NH2- and NH-covered beta-phase Si3N4(0001) (6.0 and 6.0 per nm², respectively), surface N atom (bonded to 2 H and Si, and to Al of the adsorbate; donating an H bond to N; level with the adsorbate-free surface's top heavy atom) beside intact adsorbed AlMe2Cl, at a coverage of 0.67/nm² by r2SCAN on r2SCAN+rVV10 geometries -> ground-state Bader charge of N -1.74 e, net Bader charge of the core-ionized nitrogen atom, core-hole charge included -1.52 e